Calculated properties

hexagonal Ti (titanium) [P6_3/mmc], S–vacancy complex by PBEsol on rescaled r²SCAN geometries (remark: not checked against measurements) → log₁₀ cv for 50% S trapping at 100 °C (cv in vacancies per host atom) -23.9, log₁₀ cv for 50% S trapping at 400 °C (cv in vacancies per host atom) -13.7, log₁₀ cv for 50% S trapping at 800 °C (cv in vacancies per host atom) -9.1